Computed values

When the reaction TiBr4 → TiBr3* + Br* on bare TiN(100) (1.16 nm² cell) is calculated with r2SCAN+rVV10 (remark: not checked against measurements), the reaction energy (from the separated reactants to the adsorbed products) is -3.52 eV.

When the reaction O-H* + Si3H8 → O-SiH(SiH3)2* + H2 on amorphous HfO$_2$ surface bearing 6.7 OH groups per nm² (1.19 nm² surface unit cell) is calculated with r2SCAN+rVV10 (remark: not checked against measurements; one patch of a glass that a learned potential made), the reaction energy (from the separated reactants to the adsorbed products) is -1.30 eV, the reaction energy (from the separated reactants to the separated products) is -1.19 eV and the desorption energy of the gaseous product is 0.11 eV.

When the reaction O-H* + HfCl4 → O-HfCl3* + HCl at a full inhibitor layer of (dimethylamino)dimethyl(octyl)silane (bound by SiMe2(nOct)(NMe2) + H* → SiC10H23* + C2H7N; 2.8 per nm²), less one molecule per cell, on amorphous SiO$_2$ surface bearing 4.1 OH groups per nm² (1.45 nm² surface unit cell) is calculated with optB88-vdW//r2SCAN+rVV10 (remark: not checked against measurements; one patch of a glass that a learned potential made; the reference layer relaxed to a lower form; the slab has a lower form), the reaction energy (from the separated reactants to the adsorbed products) is -0.29 eV.

We ran optB88-vdW//r2SCAN+rVV10 on the reaction C7H18NSi* + H2O → SiMe3(NEt2) + OH* at a full inhibitor layer of (diethylamino)trimethylsilane (bound by SiMe3(NEt2) → SiC7H18N* + ½ H2; 1.9 per nm²) on bare Ru(0001) (1.57 nm² cell) (remark: r2SCAN+rVV10 missed its lab check on layers' densities and losses; other bonds change too) and found that its reaction energy (from the separated reactants to the separated products) is 0.64 eV and its desorption energy of the gaseous product is 1.26 eV.